{"compound": "ZnLaMg", "space_group": "P-62m, #189", "system": "(10-10) facet, 19.1 Å thick film", "method": "DFT (PBEsol)", "density of states within about 0.2 eV of the Fermi energy [states/eV per atom]": 1.002}
{"compound": "Sc3Mn2PdGe3", "space_group": "Amm2", "method": "PBEsol+SOC", "remark": "not the ground state", "density of states within about 0.2 eV of the Fermi energy [states/eV per atom]": 0.720, "highest spin magnetic moment among all atomic sites [Bohr magnetons]": 2.208, "max. abs. orbital moment on a single atom [Bohr magnetons]": 0.023}
{"compound": "Ni3Pt2Co", "space_group": "P-3m1, #164", "system": "(10-10) facet, 6.8 Å thick film", "method": "DFT (r2SCAN)", "density of states within about 0.2 eV of the Fermi energy [states/eV per atom]": 0.928, "spin polarization P close to the Fermi level [%]": -61.16, "highest spin magnetic moment among all atomic sites [Bohr magnetons]": 2.189}
{"compound": "InPd2Ti2", "space_group": "P4/mbm, #127", "system": "(100) facet, 3.7 Å thick film", "method": "r2SCAN+SOC", "density of states within about 0.2 eV of the Fermi energy [states/eV per atom]": 1.360}
{"compound": "Ru5Ti4Ge", "space_group": "P4/mmm, #123", "system": "(101) facet, 6.0 Å thick film", "method": "hybrid DFT (HSE06)", "density of states within about 0.2 eV of the Fermi energy [states/eV per atom]": 0.315}
{"compound": "Nb5Ta4", "space_group": "I4/mmm, #139", "system": "(100) facet, 4.9 Å thick film", "method": "hybrid DFT (HSE06)", "remark": "doubtful", "density of states within about 0.2 eV of the Fermi energy [states/eV per atom]": 0.523}
{"compound": "VMgN2", "space_group": "R-3m, #166", "method": "DFT (LDA)", "density of states within about 0.2 eV of the Fermi energy [states/eV per atom]": 0.584, "average Fermi velocity [10⁵ m/s]": 2.758, "spin polarization P close to the Fermi level [%]": 14.31, "highest spin magnetic moment among all atomic sites [Bohr magnetons]": 0.275}
{"compound": "Al2Fe5", "space_group": "R-3m, #166", "system": "(0001) facet, 11.6 Å thick film", "method": "hybrid DFT (HSE06)", "density of states within about 0.2 eV of the Fermi energy [states/eV per atom]": 0.333, "spin polarization P close to the Fermi level [%]": -40.42, "highest spin magnetic moment among all atomic sites [Bohr magnetons]": 2.983}
{"compound": "GaRh2CaGe", "space_group": "I4mm, #107", "system": "(100) facet, 10.4 Å thick film", "method": "DFT (r2SCAN)", "density of states within about 0.2 eV of the Fermi energy [states/eV per atom]": 0.546}
{"compound": "B19 PtNb", "system": "(100) facet, 4.6 Å thick film", "method": "DFT (r2SCAN)", "density of states within about 0.2 eV of the Fermi energy [states/eV per atom]": 1.321}
{"compound": "Pt2YLa", "space_group": "Amm2, #38", "system": "(010) facet, 7.6 Å thick film", "method": "DFT (r2SCAN)", "density of states within about 0.2 eV of the Fermi energy [states/eV per atom]": 0.701}
{"compound": "Zr2YCa3N6", "system": "(010) film, film thickness ca. 10 Å, Miller–Bravais indices {11-20} in the hexagonal parent, Mg substitution at the outermost Ca positions", "method": "hybrid DFT (HSE06)", "density of states within about 0.2 eV of the Fermi energy [states/eV per atom]": 0.366}
{"compound": "NiPd3Co2", "space_group": "P3m1, #156", "system": "(11-20) facet, 6.6 Å thick film", "method": "hybrid DFT (HSE06)", "density of states within about 0.2 eV of the Fermi energy [states/eV per atom]": 0.221, "spin polarization P close to the Fermi level [%]": 0.20, "highest spin magnetic moment among all atomic sites [Bohr magnetons]": 2.299}
{"compound": "NbTi4Ge3", "space_group": "I4/mcm, #140", "system": "(101) facet, 9.0 Å thick film", "method": "DFT (PBEsol)", "density of states within about 0.2 eV of the Fermi energy [states/eV per atom]": 1.033}
{"compound": "TcRb2Cl2I4", "space_group": "C2/m, #12", "system": "(110) facet, 12.2 Å thick film", "method": "r2SCAN+SOC", "density of states within about 0.2 eV of the Fermi energy [states/eV per atom]": 1.212}
{"compound": "Sn6Fe4Y", "system": "(001) film, thickness: approx. 9 Å, indexing: ordered cell, substitution: Ge for outermost Sn", "method": "hybrid DFT (HSE06)", "density of states within about 0.2 eV of the Fermi energy [states/eV per atom]": 0.255, "spin polarization P close to the Fermi level [%]": 14.51, "highest spin magnetic moment among all atomic sites [Bohr magnetons]": 2.800}